DFT results

Within CCSD(T)//ωB97X-D3(BJ), the gas-phase dissociative ionization e⁻ + SiHMe3 → SiHMe2⁺ + CH3 + 2 e⁻ (remark: not checked against measurements) is found to have a minimum energy thermochemically required for the reaction at 0 K of 10.62 eV. Within B2GP-PLYP-D3(BJ)//ωB97X-D3(BJ), electron-impact ion-pair formation from gas-phase WHCl5 giving WCl5⁺ and H⁻ (remark: not checked against measurements) is found to have a minimum energy thermochemically required for the reaction at 0 K of 9.22 eV. Within CCSD(T)//ωB97X-D3(BJ), the gas-phase EI fragmentation N2F4 + e⁻ → [NF2]⁺ + NF2 + 2e⁻ (parent molecule: tetrafluorohydrazine) is found to have a minimum energy thermochemically required for the reaction at 0 K of 12.42 eV. the gas-phase dissociative ionization e⁻ + AlMe2(NMe3) → AlMe2⁺ + NMe3 + 2 e⁻ was studied in ωB97M-V//ωB97X-D3(BJ) (remark: not checked against measurements), where its minimum energy thermochemically required for the reaction at 0 K equals 6.95 eV. Within CCSD(T)//ωB97X-D3(BJ), the gas-phase dissociative electron attachment e⁻ + tBuNHNH2 → (CH3)3CNNH2 + H⁻ (parent molecule: tert-butylhydrazine) (remark: not checked against measurements) is found to have a minimum energy thermochemically required for the reaction at 0 K of 2.68 eV. Within r2SCAN-D4//ωB97X-D3(BJ), the gas-phase dissociative electron attachment e⁻ + α-terpinene → C10H15 (SMILES C[C](C)C1=CC=C(C)CC1) + H⁻ (parent molecule: 1-isopropyl-4-methyl-1,3-cyclohexadiene) (remark: not checked against measurements) is found to have a minimum energy thermochemically required for the reaction at 0 K of 2.26 eV. Within r2SCAN-D4//ωB97X-D3(BJ), the gas-phase electron-impact dissociative ionization e + YI2 → YI⁺ + I + 2e (remark: not checked against measurements; includes a large, rough spin-orbit shift) is found to have a minimum energy thermochemically required for the reaction at 0 K of 9.99 eV. the EI fragmentation FeF2(CO) + e⁻ → [CO]⁺ + FeF2 + 2e⁻ (gas phase) was studied in r2SCAN-D4//ωB97X-D3(BJ) (remark: not checked against measurements), where its minimum energy thermochemically required for the reaction at 0 K equals 14.45 eV. Within CCSD(T)//ωB97X-D3(BJ), the gas-phase dissociative ionization e⁻ + NiHBr → NiH⁺ + Br + 2 e⁻ (remark: not checked against measurements) is found to have a minimum energy thermochemically required for the reaction at 0 K of 11.39 eV. Within CCSD(T)//ωB97X-D3(BJ), the process e⁻ + HfCl2(OH)2 → HfCl2(OH) + OH⁻ (dissociative attachment, gas phase) (remark: not checked against measurements) is found to have a minimum energy thermochemically required for the reaction at 0 K of 3.98 eV. the dissociative attachment process e + MoO2ClI → O + MoOClI⁻ in the gas phase was studied in CCSD(T)//ωB97X-D3(BJ) (remark: not checked against measurements; some of this molecule's thresholds have a large triples correction), where its minimum energy thermochemically required for the reaction at 0 K equals 3.89 eV. the gas-phase reaction e + Zr(NH2) → Zr⁺ + NH2 + 2e was studied in B2GP-PLYP-D3(BJ)//ωB97X-D3(BJ) (remark: not checked against measurements; a ground state's spin is unsure; spin-contaminated; an atom's spin-orbit lowering may be too small), where its minimum energy thermochemically required for the reaction at 0 K equals 10.45 eV. the EI fragmentation CF3NF2 + e⁻ → [NF2]⁺ + CF3 + 2e⁻ (gas phase) (parent molecule: pentafluoromethylamine) was studied in r2SCAN-D4//ωB97X-D3(BJ), where its minimum energy thermochemically required for the reaction at 0 K equals 14.06 eV. the gas-phase reaction e + As(O)H2 → AsH2 + O⁺ + 2e was studied in B2GP-PLYP-D3(BJ)//ωB97X-D3(BJ) (remark: not checked against measurements), where its minimum energy thermochemically required for the reaction at 0 K equals 16.81 eV. Within ωB97M-V//ωB97X-D3(BJ), the gas-phase dissociative ionization e⁻ + WEtCl5 → WCl5 + C2H5⁺ + 2 e⁻ (remark: not checked against measurements) is found to have a minimum energy thermochemically required for the reaction at 0 K of 8.78 eV. the gas-phase dissociative electron attachment e⁻ + SnMe3(NEt2) → SnMe2(NEt2)⁻ + CH3 was studied in B2GP-PLYP-D3(BJ)//ωB97X-D3(BJ) (remark: not checked against measurements), where its minimum energy thermochemically required for the reaction at 0 K equals 1.08 eV. Within r2SCAN-D4//ωB97X-D3(BJ), the gas-phase dissociative electron attachment e⁻ + GeH2(NHMe2) → GeH(NHMe2) + H⁻ (remark: not checked against measurements) is found to have a minimum energy thermochemically required for the reaction at 0 K of 2.28 eV. Within CCSD(T)//ωB97X-D3(BJ), the gas-phase reaction e + HfH3Cl → HfH2Cl + H⁺ + 2e (remark: not checked against measurements) is found to have a minimum energy thermochemically required for the reaction at 0 K of 16.95 eV. Within PBE0-D3(BJ)//ωB97X-D3(BJ), the gas-phase ion-pair formation e⁻ + AlCl(OEt) → Al(OEt)⁺ + Cl⁻ + e⁻ (remark: not checked against measurements) is found to have a minimum energy thermochemically required for the reaction at 0 K of 8.12 eV. Within B2GP-PLYP-D3(BJ)//ωB97X-D3(BJ), electron-impact ion-pair formation from gas-phase YBr2(NH2) yielding YBr2⁺ and NH2⁻ (remark: not checked against measurements) is found to have a minimum energy thermochemically required for the reaction at 0 K of 10.17 eV. Within PBE0-D3(BJ)//ωB97X-D3(BJ), the gas-phase dissociative electron attachment e⁻ + Co(CO)(NO)(CNMe) → Co(NO)(CNMe)⁻ + CO (CNMe: methyl isocyanide) (remark: not checked against measurements) is found to have a minimum energy thermochemically required for the reaction at 0 K of 0.44 eV. electron-impact ion-pair formation from gas-phase GaH3(CO) giving GaH2(CO)⁺ and H⁻ was studied in PBE0-D3(BJ)//ωB97X-D3(BJ) (remark: not checked against measurements), where its minimum energy thermochemically required for the reaction at 0 K equals 9.30 eV. Within ωB97M-V//ωB97X-D3(BJ), the gas-phase reaction e + SnHF2 → SnHF + F⁺ + 2e (remark: not checked against measurements) is found to have a minimum energy thermochemically required for the reaction at 0 K of 20.91 eV. Within B2GP-PLYP-D3(BJ)//ωB97X-D3(BJ), the gas-phase reaction e + HCOOH → HOCO + H⁺ + 2e (parent molecule: formic acid) (remark: this method's mean absolute error is over its lab check's limit) is found to have a minimum energy thermochemically required for the reaction at 0 K of 17.73 eV.